r2SCAN+rVV10 predicts that (dimethylamino)trimethylsilane adsorbed on amorphous Al<sub>2</sub>O<sub>3</sub> surface with an OH density of 7.2 nm⁻² (surface cell area 1.11 nm²) (remark: one patch of a glass that a learned potential made; the slab has a lower form) has a shortest distance from the molecule's N to the surface's Al of 2.11 Å, an elongation of the molecule's most stretched Si-N bond on adsorption of 6 % and a net Bader charge of the adsorbed molecule of 0.01 e.